one N atom replacing one O atom in a-InGaZnO4, at an O site originally bonded to Zn at 1.92 Å, Zn at 1.95 Å, In at 2.09 Å, Zn at 2.22 Å, Fermi level at the conduction band minimum, against ½N2 and ½O2 by HSE06 (relaxed in HSE06) (remark: a learned potential made the glass; not checked against measurements, and a related check on crystals missed; one site in one model) → formation energy (charge +1) 5.69 eV, formation energy (charge 0) 4.70 eV, formation energy (charge -1) 4.11 eV
CH3C(C)CHC(C)CH3 adsorbed on the Ru(0001) surface precovered with 3.9 × 10^14 O atoms/cm², 1.02 nm² cell by rev-vdW-DF2 (remark: this method missed its lab check on clean surfaces) → formation energy (against CH4(g) and H2(g)) 5.38 eV, change in adsorption energy from the clean surface (positive if weaker) 0.74 eV
cyclo[C(CC)CCHCHCHCH] surface species on molybdenum (111) by optB88-vdW//rev-vdW-DF2 (remark: the same calculation in rev-vdW-DF2 missed its lab check) → formation energy (against CH4(g) and H2(g)) 7.17 eV
SiH2* on TiSi2(131) (C54 phase, Si/Ti termination, cell with a < b < c) by optB88-vdW//rev-vdW-DF2 (remark: the same calculation in rev-vdW-DF2 missed its lab check) → formation energy (against SiH4(g) and H2(g)) -1.14 eV
CH2C adsorbed on the Ir(111) surface precovered with 3.9 × 10^14 I atoms/cm², 1.03 nm² cell by r²SCAN+rVV10//rev-vdW-DF2 (remark: the same calculation in rev-vdW-DF2 missed its lab check on clean surfaces) → formation energy (against CH4(g) and H2(g)) 1.85 eV, change in adsorption energy from the clean surface (positive if weaker) 0.44 eV
CCHCHC(CH)CHC/Rh(111) by r²SCAN+rVV10//rev-vdW-DF2 (remark: the same calculation in rev-vdW-DF2 missed its lab check; the slab's lower magnetic state isn't used) → formation energy (against CH4(g) and H2(g)) 7.66 eV
nitrogen incorporated in place of oxygen in an amorphous oxide of In, Ga and Zn in the atomic ratio 5:1:3, at an O site originally bonded to Ga at 1.92 Å, Zn at 2.14 Å, In at 2.26 Å, In at 2.28 Å, Fermi level at the conduction band minimum, against ½N2 and ½O2 by HISS (remark: a learned potential made the glass; not checked against measurements, and a related check on crystals missed; a single hole may be bound too weakly; one site in one model) → formation energy (charge 0) 5.06 eV